Simulation summary

When CsLi₂Sb (Pmmn) is calculated with r2SCAN-L (remark: doubtful), the harmonic mean of the directional hole effective masses is 0.413 m_e.

We ran HSE06 on RbLiZnTeS (C2221) and found that its harmonic mean of the directional hole effective masses is 0.782 m_e and its excess enthalpy over a mechanical mixture of I4̄m2 RbLiZnTe₂ and I4̄m2 RbLiZnS₂ is 22.14 meV/atom.

We ran r2SCAN on Ba₂SiGeTe₆ (P1) (remark: doubtful) and found that its harmonic mean of the directional hole effective masses is 0.422 m_e.

We ran HSE06 on Hf₂PtNiSi₂ (R3m) and found that its harmonic mean of the directional hole effective masses is 0.552 m_e, its G_H is 83.63 GPa, its Young's modulus (Voigt–Reuss–Hill average) is 215.2 GPa, its C11 is 281.1 GPa, its C12 is 116.5 GPa and its C13 is 105.2 GPa.